Simulation summary

According to DD-PBE0, oxygen vacancy (V_O) in low-density amorphous InGaZnO₄ (ρ = 4.75 g/cm³) (remark: a learned potential made the glass; not checked against measurements) has a standard deviation across samples of the thermodynamic (+2/0) transition level, each charge state at its most stable site of 0.08 eV.